Relaxed structures from a DFT study of interstitial Li at the threading edge (a-type) dislocation in GaN (P63mc)

They can include metastable forms and reference structures, such as a clean host or a free molecule. Learned potentials proposed many of the starting structures, and made any amorphous part.

The defect in the dipole's cell (Ga340LiN340, charge -1), relaxed in r2SCAN:
681
Lattice="27.1075 0 -0.0001 1.6682 27.6389 -0.0003 0 0 10.3674" pbc="T T T"
Ga 19.435 0.173 0.005
Ga 22.788 0.173 0
Ga 16.036 0.349 0.009
Ga 26.206 0.357 0
Ga 2.512 0.549 0.002
Ga 12.646 0.545 0.006
Ga 5.907 0.708 0.003
Ga 9.265 0.709 0.004
Ga 17.812 2.946 0.002
Ga 21.122 2.888 0.001
Ga 24.44 2.937 0
Ga 0.711 3.093 0
Ga 14.454 3.108 0.003
Ga 4.132 3.295 0.002
Ga 11.049 3.317 0.002
Ga 7.594 3.474 0.004
Ga 19.516 5.638 0
Ga 22.761 5.627 -0.001
Ga 18.036 8.444 0.002
Ga 21.157 8.384 0.001
Ga 24.288 8.407 0
Ga 27.399 8.518 0.001
Ga 14.953 8.582 0.002
Ga 3.328 8.726 0.001
Ga 11.944 8.79 0
Ga 19.64 11.195 0.001
Ga 22.706 11.163 0
Ga 25.766 11.245 0
Ga 16.608 11.333 0.001
Ga 13.618 11.534 -0.001
Ga 18.17 14.078 0
Ga 15.192 14.293 -0.001
Ga 12.214 14.511 0.001
Ga 9.177 14.634 -0.001
Ga 13.767 17.246 0.003
Ga 7.645 17.407 0.001
Ga 10.723 17.375 0.003
Ga 18.424 19.785 0.006
Ga 15.401 19.977 0.005
Ga 12.32 20.111 0.005
Ga 6.072 20.152 0
Ga 9.202 20.172 0.003
Ga 14.059 22.806 0.002
Ga 7.613 22.915 0
Ga 10.836 22.901 0.002
Ga 22.774 25.009 0.014
Ga 19.264 25.244 0.018
Ga 15.887 25.421 0.006
Ga 5.933 25.598 0
Ga 9.243 25.645 0.003
Ga 12.548 25.581 0.004
Ga 21.288 19.26 0.096
Ga 20.36 22.556 0.104
N 24.29 8.411 1.95
N 27.402 8.528 1.948
N 14.946 8.596 1.95
N 3.334 8.744 1.94
N 11.931 8.811 1.939
N 6.161 9.153 1.895
N 9.116 9.198 1.889
N 19.645 11.208 1.942
N 22.705 11.174 1.94
N 25.757 11.26 1.94
N 16.615 11.351 1.944
N 1.656 11.463 1.938
N 13.624 11.555 1.941
N 4.587 11.778 1.926
N 10.691 11.831 1.925
N 7.634 11.926 1.921
N 21.186 13.957 1.929
N 24.214 13.985 1.929
N 18.183 14.101 1.937
N 27.206 14.183 1.932
N 15.203 14.313 1.941
N 3.061 14.463 1.934
N 12.227 14.531 1.938
N 6.099 14.628 1.934
N 9.18 14.649 1.935
N 22.705 16.693 1.913
N 19.726 16.826 1.922
N 25.676 16.874 1.914
N 16.767 17.069 1.938
N 1.526 17.174 1.934
N 4.562 17.348 1.938
N 13.772 17.264 1.943
N 7.642 17.416 1.941
N 10.726 17.387 1.943
N 21.292 19.535 1.903
N 24.13 19.507 1.859
N 18.393 19.811 1.931
N 27.03 19.885 1.928
N 15.383 19.995 1.944
N 2.972 20.06 1.938
N 12.311 20.12 1.948
N 6.075 20.156 1.945
N 9.199 20.176 1.948
N 20.433 22.454 1.949
N 25.102 22.522 1.885
N 17.238 22.649 1.94
N 28.299 22.711 1.931
N 4.398 22.842 1.948
N 19.437 0.143 1.974
N 22.789 0.146 1.971
N 16.036 0.32 1.973
N 26.211 0.327 1.964
N 2.514 0.52 1.965
N 12.642 0.52 1.97
N 5.906 0.689 1.971
N 9.26 0.693 1.973
N 17.814 2.924 1.968
N 21.123 2.87 1.965
N 24.44 2.913 1.965
N 0.713 3.064 1.964
N 14.451 3.083 1.969
N 4.132 3.263 1.97
N 11.046 3.288 1.972
N 7.592 3.467 1.984
N 19.514 5.63 1.961
N 22.762 5.617 1.96
N 16.253 5.721 1.963
N 26.034 5.686 1.961
N 2.257 5.844 1.965
N 12.939 5.891 1.967
N 5.676 6.116 1.977
N 9.525 6.168 1.976
N 21.158 8.388 1.951
N 18.035 8.452 1.951
N 14.036 22.805 1.954
N 7.615 22.909 1.953
N 10.827 22.897 1.955
N 22.788 24.963 1.985
N 19.264 25.204 1.979
N 26.297 25.231 1.963
N 2.591 25.433 1.957
N 15.874 25.405 1.966
N 5.935 25.58 1.961
N 9.24 25.631 1.964
N 12.54 25.568 1.965
Ga 19.459 1.998 2.597
Ga 22.782 2.001 2.594
Ga 16.098 2.154 2.6
Ga 26.16 2.16 2.595
Ga 2.461 2.352 2.598
Ga 12.708 2.356 2.6
Ga 5.892 2.542 2.602
Ga 9.292 2.548 2.602
Ga 21.133 4.714 2.595
Ga 17.864 4.768 2.595
Ga 24.409 4.756 2.594
Ga 0.626 4.896 2.595
Ga 14.555 4.917 2.596
Ga 4.02 5.092 2.601
Ga 11.171 5.122 2.601
Ga 7.585 5.326 2.639
Ga 19.576 7.472 2.596
Ga 22.73 7.459 2.595
Ga 25.884 7.524 2.595
Ga 16.44 7.561 2.597
Ga 1.9 7.665 2.597
Ga 13.346 7.712 2.597
Ga 4.931 7.876 2.598
Ga 10.343 7.921 2.596
Ga 21.166 10.225 2.594
Ga 24.254 10.248 2.594
Ga 18.09 10.292 2.596
Ga 15.053 10.44 2.595
Ga 27.321 10.366 2.594
Ga 3.227 10.581 2.591
Ga 12.061 10.65 2.591
Ga 6.146 10.945 2.591
Ga 9.143 10.981 2.59
Ga 19.649 13.04 2.592
Ga 22.705 13.002 2.59
Ga 25.759 13.089 2.59
Ga 16.635 13.193 2.593
Ga 1.658 13.299 2.588
Ga 13.65 13.399 2.591
Ga 4.621 13.59 2.592
Ga 10.677 13.64 2.594
Ga 7.645 13.723 2.593
Ga 21.179 15.775 2.587
Ga 24.229 15.799 2.587
Ga 18.186 15.937 2.594
Ga 27.231 16.009 2.584
Ga 15.216 16.158 2.592
Ga 3.089 16.289 2.589
Ga 6.118 16.445 2.593
Ga 12.221 16.358 2.595
Ga 9.179 16.466 2.594
Ga 22.683 18.488 2.597
Ga 19.773 18.659 2.607
Ga 25.678 18.673 2.576
Ga 16.837 18.914 2.593
Ga 1.5 19.008 2.585
Ga 13.818 19.099 2.595
Ga 4.547 19.175 2.59
Ga 7.643 19.243 2.593
Ga 10.744 19.215 2.594
Ga 18.762 21.623 2.6
Ga 26.808 21.71 2.582
Ga 15.597 21.821 2.594
Ga 2.833 21.886 2.583
Ga 6.024 21.986 2.588
Ga 9.219 22.008 2.591
Ga 12.411 21.951 2.592
Ga 20.917 24.177 2.634
Ga 24.628 24.289 2.593
Ga 17.508 24.455 2.597
Ga 28.057 24.523 2.584
Ga 14.169 24.633 2.594
Ga 4.298 24.67 2.587
Ga 7.599 24.743 2.591
Ga 10.877 24.731 2.593
Ga 22.773 26.856 2.596
Ga 19.361 27.024 2.608
Ga 26.209 27.06 2.591
Ga 15.963 27.232 2.599
Ga 2.519 27.259 2.592
Ga 5.91 27.419 2.593
Ga 12.588 27.408 2.596
Ga 9.253 27.474 2.595
Ga 7.652 8.441 2.72
Ga 24.073 21.181 2.653
Li 21.425 21.154 2.925
N 23.728 21.294 4.43
N 19.579 7.47 4.543
N 22.73 7.459 4.543
N 25.879 7.524 4.54
N 16.449 7.554 4.542
N 1.885 7.659 4.535
N 13.368 7.698 4.536
N 4.902 7.853 4.527
N 10.382 7.892 4.524
N 7.658 8.151 4.514
N 21.166 10.213 4.536
N 24.259 10.237 4.535
N 18.085 10.276 4.537
N 15.048 10.418 4.537
N 27.328 10.352 4.534
N 3.238 10.562 4.53
N 12.053 10.627 4.531
N 6.163 10.901 4.509
N 9.131 10.94 4.506
N 19.641 13.018 4.529
N 22.709 12.986 4.526
N 25.77 13.076 4.527
N 16.621 13.166 4.533
N 1.677 13.279 4.529
N 13.632 13.372 4.534
N 4.64 13.565 4.523
N 10.662 13.615 4.525
N 7.648 13.7 4.52
N 21.173 15.75 4.513
N 24.229 15.796 4.515
N 18.174 15.909 4.528
N 27.241 15.996 4.522
N 15.197 16.128 4.534
N 3.103 16.269 4.527
N 12.205 16.336 4.534
N 6.124 16.429 4.529
N 9.174 16.449 4.531
N 22.643 18.504 4.499
N 19.761 18.626 4.519
N 25.65 18.686 4.503
N 16.813 18.879 4.531
N 1.495 18.992 4.526
N 13.804 19.08 4.539
N 4.547 19.164 4.534
N 7.64 19.234 4.538
N 10.736 19.204 4.539
N 18.711 21.601 4.534
N 26.741 21.707 4.538
N 2.818 21.887 4.54
N 6.019 21.989 4.544
N 9.214 22.01 4.547
N 12.401 21.951 4.548
N 28.051 24.541 4.549
N 19.457 2.021 4.562
N 22.787 2.026 4.559
N 16.1 2.175 4.562
N 26.163 2.193 4.556
N 2.462 2.386 4.56
N 12.707 2.386 4.564
N 5.893 2.566 4.57
N 9.29 2.571 4.572
N 21.135 4.727 4.553
N 17.866 4.783 4.554
N 24.41 4.775 4.552
N 0.623 4.92 4.553
N 14.562 4.934 4.556
N 4.017 5.121 4.563
N 11.176 5.147 4.564
N 7.588 5.336 4.596
N 15.579 21.819 4.55
N 20.98 24.164 4.584
N 24.624 24.318 4.558
N 17.514 24.48 4.562
N 4.296 24.688 4.551
N 10.874 24.746 4.555
N 14.167 24.653 4.558
N 7.597 24.758 4.553
N 22.777 26.886 4.57
N 19.371 27.029 4.572
N 26.212 27.096 4.556
N 2.52 27.292 4.555
N 15.962 27.263 4.562
N 5.911 27.445 4.559
N 12.584 27.433 4.562
N 9.251 27.496 4.561
Ga 19.431 0.158 5.187
Ga 22.785 0.168 5.184
Ga 16.048 0.326 5.191
Ga 26.207 0.358 5.185
Ga 12.648 0.544 5.19
Ga 2.513 0.551 5.186
Ga 5.908 0.709 5.187
Ga 9.265 0.71 5.188
Ga 17.812 2.941 5.186
Ga 21.121 2.884 5.185
Ga 24.439 2.936 5.183
Ga 0.711 3.094 5.184
Ga 14.457 3.102 5.186
Ga 4.132 3.296 5.186
Ga 11.05 3.317 5.186
Ga 7.594 3.475 5.188
Ga 19.516 5.637 5.183
Ga 22.76 5.626 5.183
Ga 16.259 5.728 5.182
Ga 26.029 5.699 5.181
Ga 2.249 5.858 5.178
Ga 12.95 5.898 5.177
Ga 5.679 6.14 5.174
Ga 9.524 6.197 5.173
Ga 18.037 8.445 5.185
Ga 21.157 8.385 5.185
Ga 24.287 8.409 5.184
Ga 27.397 8.52 5.184
Ga 14.954 8.582 5.185
Ga 3.328 8.726 5.185
Ga 11.944 8.789 5.183
Ga 6.197 9.098 5.166
Ga 9.092 9.143 5.162
Ga 19.641 11.199 5.184
Ga 22.705 11.169 5.184
Ga 16.61 11.335 5.185
Ga 25.761 11.252 5.183
Ga 1.665 11.446 5.182
Ga 13.618 11.533 5.183
Ga 4.609 11.751 5.178
Ga 10.676 11.804 5.179
Ga 7.638 11.903 5.177
Ga 21.181 13.955 5.181
Ga 24.213 13.988 5.178
Ga 18.176 14.09 5.182
Ga 27.217 14.171 5.179
Ga 15.192 14.291 5.183
Ga 3.079 14.442 5.18
Ga 12.215 14.51 5.184
Ga 6.109 14.613 5.182
Ga 9.177 14.634 5.183
Ga 22.676 16.727 5.169
Ga 19.731 16.84 5.182
Ga 25.668 16.879 5.173
Ga 16.764 17.049 5.182
Ga 1.532 17.156 5.177
Ga 13.767 17.246 5.186
Ga 4.568 17.334 5.183
Ga 7.644 17.407 5.185
Ga 10.723 17.374 5.187
Ga 24.059 19.565 5.151
Ga 21.257 19.725 5.231
Ga 18.402 19.79 5.174
Ga 27.003 19.868 5.167
Ga 15.392 19.982 5.187
Ga 2.96 20.05 5.181
Ga 12.314 20.112 5.188
Ga 6.072 20.152 5.185
Ga 9.199 20.172 5.187
Ga 24.977 22.488 5.165
Ga 17.267 22.64 5.2
Ga 28.26 22.709 5.179
Ga 4.387 22.849 5.182
Ga 14.043 22.808 5.189
Ga 7.613 22.916 5.185
Ga 10.83 22.902 5.187
Ga 22.75 24.984 5.189
Ga 19.31 25.149 5.203
Ga 26.281 25.256 5.181
Ga 15.891 25.42 5.19
Ga 2.583 25.458 5.182
Ga 5.934 25.599 5.184
Ga 9.242 25.646 5.187
Ga 12.547 25.583 5.188
Ga 20.605 22.171 5.259
N 26.206 0.321 7.148
N 2.511 0.516 7.149
N 21.123 2.871 7.149
N 24.44 2.913 7.148
N 0.712 3.062 7.148
N 19.515 5.63 7.144
N 22.763 5.617 7.143
N 16.253 5.721 7.147
N 26.034 5.685 7.144
N 2.256 5.843 7.148
N 21.158 8.387 7.134
N 24.29 8.411 7.133
N 18.034 8.452 7.135
N 27.402 8.527 7.131
N 14.945 8.596 7.133
N 3.334 8.745 7.124
N 11.931 8.812 7.122
N 6.161 9.152 7.078
N 9.116 9.198 7.073
N 19.645 11.206 7.126
N 22.705 11.173 7.124
N 16.615 11.35 7.128
N 25.759 11.258 7.123
N 1.655 11.465 7.123
N 13.623 11.555 7.125
N 4.587 11.779 7.109
N 10.691 11.831 7.109
N 7.633 11.926 7.104
N 21.185 13.951 7.114
N 24.217 13.979 7.111
N 18.182 14.099 7.121
N 27.205 14.188 7.117
N 15.202 14.314 7.126
N 3.061 14.464 7.118
N 12.226 14.532 7.121
N 6.099 14.629 7.117
N 9.18 14.649 7.119
N 22.709 16.666 7.086
N 19.727 16.823 7.113
N 25.67 16.891 7.105
N 16.766 17.073 7.124
N 1.525 17.177 7.117
N 4.561 17.349 7.122
N 13.771 17.264 7.126
N 7.641 17.417 7.125
N 10.725 17.387 7.127
N 24.107 19.549 7.068
N 21.318 19.558 7.123
N 18.4 19.818 7.116
N 27.021 19.881 7.105
N 15.386 19.993 7.128
N 2.965 20.059 7.122
N 12.312 20.119 7.132
N 6.072 20.156 7.129
N 9.198 20.176 7.132
N 20.479 22.465 7.131
N 24.952 22.467 7.122
N 28.246 22.694 7.13
N 4.382 22.837 7.135
N 14.042 22.802 7.143
N 7.61 22.908 7.139
N 10.828 22.896 7.141
N 26.281 25.215 7.146
N 2.582 25.425 7.142
N 5.931 25.577 7.145
N 9.239 25.63 7.148
N 12.541 25.567 7.149
N 22.787 0.146 7.155
N 19.437 0.15 7.158
N 16.033 0.326 7.155
N 12.642 0.52 7.154
N 5.905 0.687 7.155
N 9.26 0.692 7.157
N 17.813 2.926 7.152
N 14.45 3.085 7.151
N 4.131 3.261 7.154
N 11.046 3.287 7.156
N 7.592 3.466 7.168
N 12.938 5.892 7.15
N 5.676 6.115 7.16
N 9.525 6.168 7.16
N 17.269 22.633 7.155
N 22.775 24.976 7.168
N 19.262 25.214 7.163
N 15.877 25.401 7.151
Ga 22.659 18.468 7.714
Ga 19.816 18.682 7.726
Ga 18.894 21.623 7.732
Ga 19.459 2.002 7.778
Ga 22.782 2.001 7.776
Ga 16.096 2.157 7.78
Ga 26.159 2.156 7.778
Ga 2.459 2.35 7.781
Ga 12.708 2.356 7.783
Ga 5.891 2.54 7.785
Ga 9.292 2.547 7.786
Ga 21.134 4.715 7.778
Ga 17.863 4.77 7.778
Ga 24.41 4.756 7.777
Ga 0.626 4.894 7.778
Ga 14.554 4.918 7.779
Ga 4.02 5.091 7.785
Ga 11.171 5.122 7.784
Ga 7.584 5.325 7.822
Ga 19.576 7.472 7.779
Ga 22.731 7.459 7.778
Ga 25.885 7.524 7.778
Ga 16.44 7.561 7.78
Ga 1.9 7.664 7.78
Ga 13.345 7.713 7.781
Ga 4.931 7.875 7.782
Ga 10.343 7.921 7.78
Ga 21.166 10.224 7.777
Ga 24.255 10.247 7.776
Ga 18.089 10.292 7.779
Ga 15.053 10.44 7.779
Ga 27.322 10.365 7.777
Ga 3.226 10.582 7.775
Ga 12.06 10.65 7.775
Ga 6.145 10.945 7.775
Ga 9.143 10.981 7.774
Ga 19.647 13.038 7.773
Ga 22.706 13.001 7.77
Ga 25.762 13.086 7.771
Ga 16.634 13.192 7.775
Ga 1.657 13.303 7.772
Ga 13.649 13.399 7.775
Ga 4.621 13.591 7.775
Ga 10.677 13.64 7.777
Ga 7.645 13.723 7.776
Ga 21.179 15.771 7.759
Ga 24.234 15.793 7.759
Ga 18.186 15.939 7.764
Ga 27.226 16.02 7.766
Ga 15.216 16.161 7.774
Ga 3.087 16.291 7.772
Ga 6.117 16.446 7.776
Ga 12.22 16.358 7.777
Ga 9.178 16.466 7.778
Ga 25.649 18.706 7.755
Ga 16.854 18.923 7.769
Ga 1.487 19.012 7.767
Ga 13.822 19.1 7.776
Ga 4.542 19.176 7.773
Ga 7.641 19.243 7.776
Ga 10.744 19.216 7.778
Ga 26.703 21.689 7.752
Ga 15.62 21.818 7.766
Ga 2.803 21.882 7.766
Ga 12.415 21.95 7.775
Ga 6.015 21.986 7.772
Ga 9.218 22.007 7.775
Ga 20.916 24.157 7.757
Ga 24.595 24.28 7.767
Ga 17.524 24.448 7.766
Ga 28.041 24.512 7.768
Ga 14.174 24.631 7.774
Ga 4.292 24.666 7.771
Ga 7.597 24.742 7.775
Ga 10.877 24.73 7.776
Ga 22.768 26.859 7.774
Ga 19.358 27.03 7.773
Ga 26.202 27.05 7.773
Ga 15.965 27.229 7.779
Ga 2.515 27.253 7.775
Ga 5.908 27.416 7.777
Ga 12.589 27.406 7.779
Ga 9.252 27.473 7.779
Ga 7.652 8.441 7.904
Ga 23.675 21.21 7.853
N 22.722 18.412 9.649
N 19.458 2.029 9.745
N 22.787 2.029 9.743
N 16.096 2.187 9.744
N 26.163 2.192 9.739
N 2.461 2.385 9.743
N 12.707 2.387 9.747
N 21.136 4.73 9.737
N 17.866 4.786 9.738
N 24.411 4.775 9.736
N 0.623 4.919 9.736
N 14.561 4.938 9.739
N 4.017 5.12 9.746
N 11.175 5.147 9.748
N 19.579 7.47 9.727
N 22.731 7.459 9.726
N 25.88 7.523 9.724
N 16.448 7.555 9.725
N 1.886 7.657 9.719
N 13.367 7.699 9.72
N 4.902 7.853 9.71
N 10.382 7.893 9.707
N 7.658 8.151 9.698
N 21.165 10.211 9.719
N 24.261 10.235 9.718
N 18.084 10.274 9.721
N 27.332 10.348 9.717
N 15.046 10.418 9.72
N 3.239 10.562 9.714
N 12.053 10.628 9.714
N 6.164 10.901 9.693
N 9.131 10.94 9.69
N 19.638 13.013 9.712
N 22.713 12.98 9.709
N 25.781 13.065 9.709
N 16.616 13.164 9.716
N 1.68 13.279 9.712
N 13.632 13.373 9.717
N 4.641 13.565 9.707
N 10.662 13.615 9.708
N 7.648 13.701 9.704
N 21.178 15.736 9.697
N 24.258 15.765 9.693
N 18.159 15.898 9.705
N 27.247 15.997 9.704
N 15.198 16.132 9.717
N 3.105 16.269 9.711
N 12.206 16.337 9.717
N 6.125 16.429 9.713
N 9.174 16.45 9.715
N 19.743 18.598 9.675
N 25.653 18.693 9.684
N 16.839 18.893 9.716
N 1.494 18.993 9.71
N 13.814 19.082 9.723
N 4.547 19.165 9.717
N 7.641 19.235 9.721
N 10.74 19.204 9.723
N 23.556 21.307 9.712
N 18.845 21.602 9.724
N 26.701 21.695 9.708
N 15.615 21.813 9.729
N 2.805 21.886 9.722
N 12.415 21.95 9.732
N 6.016 21.989 9.727
N 9.218 22.01 9.73
N 24.61 24.319 9.737
N 17.521 24.481 9.743
N 28.043 24.538 9.733
N 14.172 24.65 9.74
N 4.293 24.687 9.734
N 10.876 24.745 9.738
N 7.597 24.758 9.736
N 19.363 27.072 9.746
N 26.21 27.093 9.739
N 2.518 27.29 9.738
N 15.963 27.264 9.745
N 5.91 27.443 9.742
N 12.585 27.431 9.746
N 9.252 27.494 9.745
N 5.893 2.565 9.754
N 9.29 2.57 9.755
N 7.588 5.335 9.78
N 20.955 24.244 9.752
N 22.775 26.895 9.753
Ga 6.197 9.098 10.349
Ga 9.092 9.143 10.345
Ga 25.676 16.88 10.349
Ga 24.067 19.571 10.312
Ga 24.942 22.474 10.306
Ga 28.239 22.702 10.344
Ga 16.259 5.729 10.366
Ga 26.03 5.698 10.365
Ga 2.25 5.857 10.361
Ga 12.948 5.9 10.361
Ga 5.679 6.139 10.358
Ga 9.524 6.198 10.356
Ga 1.666 11.446 10.365
Ga 4.61 11.751 10.362
Ga 10.676 11.805 10.363
Ga 7.638 11.903 10.361
Ga 21.181 13.937 10.365
Ga 24.225 13.964 10.365
Ga 27.22 14.17 10.361
Ga 3.081 14.442 10.364
Ga 6.11 14.613 10.366
Ga 22.714 16.646 10.361
Ga 19.71 16.78 10.361
Ga 16.762 17.053 10.365
Ga 1.535 17.157 10.36
Ga 4.569 17.335 10.366
Ga 27.004 19.869 10.351
Ga 2.96 20.051 10.363
Ga 17.278 22.642 10.361
Ga 4.381 22.847 10.362
Ga 26.276 25.253 10.366
Ga 2.58 25.455 10.365
